We ran DFT (r2SCAN) on Ba$_2$TiZrO$_6$ (space group P4/mmm, No. 123) and found that its formation energy is -3.54 eV atom⁻¹.
When PbCaTiSnO$_6$ (space group F$\bar{4}$3m, No. 216) is calculated with vdW-DF-C09, the formation energy is -2.45 eV atom⁻¹.
When Ge$_2$InSb$_3$Se$_8$ (space group C222, No. 21) is calculated with DFT (r2SCAN) (remark: doubtful: it includes the strain energy of another functional's geometry), the formation energy is -0.20 eV atom⁻¹.
We ran optB88-vdW on Na$_2$CrO$_2$ (space group Immm, No. 71) (remark: doubtful: it includes the strain energy of another functional's geometry) and found that its formation energy is -1.62 eV atom⁻¹.
We ran revPBE on Ag$_2$MnSi (space group Fm$\bar{3}$m, No. 225) and found that its formation energy is 0.23 eV atom⁻¹.
When CdSnO$_2$ (space group P4mm, No. 99) is calculated with DFT (LDA), the formation energy is -1.22 eV atom⁻¹.
When 4H-ZnS (space group P63mc) is calculated with SevenNet-l3i5 (machine-learned potential), the formation energy is -0.81 eV atom⁻¹. In the lab, ZnS (zinc blende, F-43m) shows a formation enthalpy of -49.2 kcal/mol (298 K).
When ordered NbS$_{1.5}$Se$_{0.5}$ (space group P3m1, No. 156) is calculated with DFT (LDA) (remark: doubtful: it includes the strain energy of another functional's geometry), the formation energy is -1.15 eV atom⁻¹.
When Ca$_2$TaSnO$_6$ (space group P4/mmm, No. 123) is calculated with SevenNet-l3i5 (machine-learned potential), the formation energy is -2.39 eV atom⁻¹.
When Bi$_6$Te$_5$Se (space group P3m1, No. 156) is calculated with PBE+D3 (remark: doubtful: it includes the strain energy of another functional's geometry), the formation energy is -0.22 eV atom⁻¹.
When La2Y2N3F3 (space group Pm) is calculated with DFT (PBEsol), the formation energy is -2.58 eV atom⁻¹.
We ran DFT (PBE) on SbNbO4 (space group Pmn21) and found that its formation energy is -2.06 eV atom⁻¹.
When NbReSSe$_3$ (space group P3m1, No. 156) is calculated with LAK (remark: doubtful: it includes the strain energy of another functional's geometry), the formation energy is -0.54 eV atom⁻¹.
We ran PBE+U on Cs$_2$CuMn$_3$F$_{12}$ (space group R$\bar{3}$m, No. 166) and found that its formation energy is -2.78 eV atom⁻¹.
When Y$_2$Sc$_2$AlInP$_6$ (space group P2/m, No. 10) is calculated with DFT (r2SCAN), the formation energy is -1.14 eV atom⁻¹.
We ran DFT (PBEsol) on HfTiNb$_2$Si$_4$ (space group Pm, No. 6) and found that its formation energy is -0.76 eV atom⁻¹.
We ran PET-MAD-S 1.6 (machine-learned potential) on CuInSSe (space group Pmm2, No. 25) and found that its formation energy is -0.60 eV atom⁻¹.
When Hg$_2$BeTe$_3$ (space group Imm2, No. 44) is calculated with DFT (PBE), the formation energy is -0.19 eV atom⁻¹.
We ran DFT (PBEsol) on K$_4$PtPd (space group R$\bar{3}$m, No. 166) and found that its formation energy is 0.17 eV atom⁻¹.
We ran LAK on KTiOTe (space group Pmm2, No. 25) (remark: doubtful: it includes the strain energy of another functional's geometry) and found that its formation energy is -1.59 eV atom⁻¹.
When Al$_3$AsSb$_2$ (space group P3m1, No. 156) is calculated with MACE-MPA-0 (machine-learned potential), the formation energy is -0.24 eV atom⁻¹.
We ran DFT (PBEsol) on Cs$_2$LiBiI$_6$ (space group P4/mmm, No. 123) and found that its formation energy is -1.18 eV atom⁻¹.
We ran DFT (r2SCAN) on ZnReN$_2$ (space group P6$_3$/mmc, No. 194) and found that its formation energy is 0.09 eV atom⁻¹.
We ran DFT (LDA) on rutile TiO$_2$ (remark: doubtful: it includes the strain energy of another functional's geometry) and found that its formation energy is -3.37 eV atom⁻¹. In experiments on TiO2 (P42/mnm), the formation enthalpy is -944.75 kJ/mol (rutile, 298 K).